Calculated properties

According to PBEsol+D3, a (001)-oriented surface of Al$_{5}$Se$_{8}$ [F$\bar{4}$3m] (10.4 Å slab) has an electronic density of states near the Fermi level (within about 0.2 eV) of 0.290 states/eV per atom. According to HSE06 hybrid DFT, a (010) surface slab of NiSc$_{2}$As (thickness: approx. 9 Å, indexing: ordered cell, substitution: Au for outermost Ni) has an electronic density of states near the Fermi level (within about 0.2 eV) of 0.274 states/eV per atom, a spin polarisation of the electronic states near the Fermi level of 25.86 % and a largest local spin magnetic moment μ$_{spin}$ of 0.222 μ_B. According to r2SCAN+SOC, a (010)-oriented surface of ZnLa$_{2}$Si [P2$_{1}$/m] (6.2 Å slab) has an electronic density of states near the Fermi level (within about 0.2 eV) of 0.945 states/eV per atom. According to SCAN+rVV10, a (11$\bar{2}$0)-oriented surface of Cu$_{2}$RhBa [R$\bar{3}$m] (8.5 Å slab) has an electronic density of states near the Fermi level (within about 0.2 eV) of 0.517 states/eV per atom. According to HSE06 hybrid DFT, a (110)-oriented surface of W$_{2}$NbTa [P4/mmm] (9.1 Å slab) has an electronic density of states near the Fermi level (within about 0.2 eV) of 0.666 states/eV per atom. According to HSE06 hybrid DFT, PtTa$_{5}$ [C2/m] has an electronic density of states near the Fermi level (within about 0.2 eV) of 0.495 states/eV per atom. At the HISS level, ScPd5Zn4 [P4/mmm] shows an electronic density of states near the Fermi level (within about 0.2 eV) of 0.258 states/eV per atom. At the DFT (PBEsol) level, the (010) surface of HfPt3Pd4 [Immm] (6.0 Å film) shows an electronic density of states near the Fermi level (within about 0.2 eV) of 1.058 states/eV per atom.